First-principles data

## reactant complex (RC) for the ligand-exchange reaction WH3F3 + AlH3 → WH4F2 + AlH2F in the gas phase, singlet spin state
ωB97X-D3(BJ) results
distance between the W and F atoms whose bond is broken in the reaction: 1.83 Å
MBO of the W–F bond that breaks in the reaction: 1.11
distance between the Al and H atoms whose bond is broken in the reaction: 1.72 Å
MBO of the Al–H bond that breaks in the reaction: 0.52
d(W–H) for the bond formed by the reaction: 1.94 Å
Mayer bond order of the new W–H bond made by the reaction: 0.36

## gaseous WF6(thf), name: hexafluoro(tetrahydrofuran)tungsten
ωB97X-D3(BJ) results
center-to-ligand W-F separation: 1.863 Å
W–O separation: 2.249 Å
smallest angle subtended at tungsten by two bonded fluorine atoms: 76 °
maximum F–W–F valence angle: 149 °
minimum F-W-O angle: 74 °
largest fluorine–tungsten–oxygen bond angle: 142 °